Computed values

An In atom (bonded to 4 O at 2.06 to 2.13 Å) in amorphous mixed oxide of indium, gallium and zinc in the atomic proportions 3:1:2 (quenched, defect-free, sample ID 2) was studied in LAK on r²SCAN geometries (remark: such values missed their lab check, which had only other elements; a learned potential made the glass), where its ¹¹⁵In quadrupolar coupling constant C_Q equals -207 MHz.

Within PBEsol at r²SCAN's lattice, a pair made of substitutional hafnium on the silicon site and substitutional carbon on the silicon site in β-trisilicon tetranitride in P6₃/m (charge -3, C1 symmetry, local vibrational mode: the 2nd highest of 2 found about its light atoms) (remark: the defect has a further local mode, which wasn't calculated; may lie within the host's longitudinal optical band) is found to have a harmonic frequency ω of 1137 cm^-1.

Within r²SCAN+rVV10, AsH3 adsorbed on amorphous Si₂N₂O surface terminated with 1.7 NH₂, 3.4 OH and 3.4 NH groups per nm² (1.18 nm² surface unit cell) (remark: one patch of a glass that a learned potential made; the slab has a lower form) is found to have a shortest distance from the molecule's As to the surface's H of 2.88 angstrom and a net QTAIM (Bader) charge of the adsorbed species of 0.02 e.

Within r²SCAN+rVV10 with PBEsol's Born charges and ε∞, rutile TiO2 with 2 Dy for Ti and 1 O vacancy in 12 formula units (lowest arrangement found, stress-free, space group P1, the ideal rutile cell's axes a ≤ b, single domain at 0 K and fixed strain) (remark: this method missed its lab check; the rutile cell is partly reconstructed; the rutile cell can't hold a distortion that may lower it; functionals disagree over twofold along one direction; the cell is polar, so this may be a frozen ferroelectric's response; undoped rutile TiO2 comes out much too soft) is found to have a directionally averaged static relative permittivity ε_r of 46.2, a static k-value in the a direction of 39.8, a static dielectric constant along b of 45.5 and a zero-frequency relative permittivity for E ∥ c of 53.5.

Within harmonic transition-state theory on optB88-vdW//rev-vdW-DF2, SiHF₂* → SiHF* + F* on Mo(321) (remark: the same calculation in rev-vdW-DF2 missed its lab check on barriers) is found to have a log10(k_1/s⁻¹), forward step, T = 200 °C of 9.6, a log10(k_1/s⁻¹), forward step, T = 300 °C of 10.3, a log10(k_1/s⁻¹), forward step, T = 400 °C of 10.7 and a log10(k_rev/s⁻¹) at 300 °C, per site at unit coverages of 4.1.

La₂Ni₂In in Pbam (after r2SCAN structural relaxation, unit cell with c < a < b) was studied in r²SCAN + spin-orbit coupling + Boltzmann transport with a constant mean free path (remark: not checked against measurements), where its Δρ_⊥/ρ_0 (orbital, averaged over three axes, Bλ = 100 T·nm) equals 5.4 %, its Δρ_⊥/ρ_0 (orbital, averaged over three axes, Bλ = 1000 T·nm) equals 110 %, its orbital Δρ_∥/ρ_0 averaged over three axes at Bℓ = 100 T·nm equals 1.4 % and its orbital Δρ_∥/ρ_0 averaged over three axes at Bℓ = 1000 T·nm equals 17 %.

the reaction Ni(iPr-dad)2(g) + 2 SiH2Cl2(g) → NiSi(s) + SiCl2(g) + 2 CH3CN(g) + 5 C2H2(g) + 2 HCN(g) + 8 H2(g) + 2 HCl(g) (iPr-dad: 1,4-diisopropyl-1,4-diazabutadiene) was studied in ωB97M-V with measured sublimation enthalpies and rev-vdW-DF2's formation energy of the solid (remark: this method missed its lab check), where its reaction enthalpy at 298 K equals 18.54 eV.

the second transition state in the aqueous cleavage of the Si-N bond of Si(OSiH3)(NH2)2-NHSiH3 (a cluster model of silicon oxynitride) by F⁻ (3 further explicit waters, etchant at 1 mol/L, associative path; at this point: H transfer) was studied in ωB97M-V/SMD//B3LYP-D4, where its Wiberg index of the scissile Si–N bond to the leaving group equals 0.48, its q_IAO(central Si) equals 1.78 e and its IAO-derived partial atomic charge on the N being displaced equals -1.03 e.

cleavage of iodine from surface-bound SiI₃, with SiI₂ and I both staying adsorbed, on TaSi₂(101̄2) terminated by silicon was studied in RPBE//rev-vdW-DF2 (remark: not checked against measurements; the surface itself rearranges), where its energy of reaction with all species adsorbed separately equals -0.24 eV.

Within RPBE//r²SCAN+rVV10, the reaction CH3* + H* → CH4(g) (recombinative desorption) at two neighbouring atoms of a step's edge (Si-CH3 and Si-H) on stepped 4H-SiC(0001̄) surface with bilayer steps, H-terminated except at the reaction site (surface cell area 2.62 nm²) (remark: r2SCAN+rVV10 missed its lab check on barriers; a spin crossing wasn't calculated; a state with two lone dangling bonds may have a lower, spin-polarized form; a structure isn't fully relaxed; its electronic state is in doubt) is found to have a reverse activation barrier measured from the adsorbed final state of 1.10 eV.

(3-aminopropyl)triethoxysilane adsorbed on dried amorphous SiO2, with strained, exposed Si and 1.4 free OH per nm² (intact molecule, surface coverage 0.69 nm^-2) was studied in r²SCAN+rVV10 (remark: one small patch, and a learned potential made the glass; the surface is metastable, as it has a lower form), where its deformation energy of the surface equals 1.25 eV, its E_def(adsorbate) equals 0.28 eV, its interaction energy of the deformed adsorbate and surface equals -4.18 eV and its nonlocal dispersion contribution to the adsorption energy equals -0.71 eV.

the aqueous half-reaction [SnCl2(OH)4]²⁻ + 2 H⁺ + 2 e⁻ ⇌ [SnCl2(OH)2]²⁻ + 2 H2O was studied in ωB97M-V/SMD//B3LYP-D4 with no outer waters (remark: this method missed its lab check; the method's mean absolute error on like measurements is 0.49 V), where its standard electrode potential vs SHE equals 0.16 V.

Within r2SCAN meta-GGA, a Ga atom (bonded to 5 O; 3.75 Å from the defect) at an O vacancy holding one H (charge -1; as H on metal; the missing O was bonded to 2 In and 1 Ga; nearest metals In at 1.4 Å, In at 1.9 Å, Ga at 2.2 Å, In at 3.4 Å and In at 3.4 Å) in amorphous In-Ga oxide (In:Ga = 2:1) (remark: such values missed their lab check; a learned potential made the glass; metals trap two of the electrons, and in HSE06 such forms are almost never as stable as charge +1) is found to have a ⁷¹Ga C_Q of 27.1 MHz and a quadrupolar asymmetry of 0.61.

Al vacancy in RhAl in Pm-3m was studied in r²SCAN + dilute-defect thermodynamics (remark: not checked against measurements), where its low-temperature effective formation energy at exact stoichiometry equals 0.82 eV.

SiH₃N(CH₃)₂ on Si-terminated tetragonal WSi₂(112) was studied in optB88-vdW//rev-vdW-DF2 (remark: the same calculation in rev-vdW-DF2 missed its lab check), where its surface binding energy of the adsorbate, E_b (negative if bound) equals -1.33 eV and its energy of formation from CH₄(g), NH₃(g), SiH₄(g) and H₂(g) equals 0.24 eV.

A C atom (bonded to 3 H and Al; one of 2 alike) of intact adsorbed AlMe2Cl on Si(100)-(2×1) slab with one OH at the same end of every dimer in a row and one H at the opposite end (surface coverage 0.85 nm⁻²) was studied in r²SCAN+rVV10, where its shortest C–H bond equals 1.09 angstrom, its length of the longest carbon–hydrogen bond equals 1.10 angstrom, its interatomic distance between bonded C and Al atoms equals 1.95 angstrom and its height above the topmost non-hydrogen atom of the adsorbate-free surface equals 2.9 angstrom.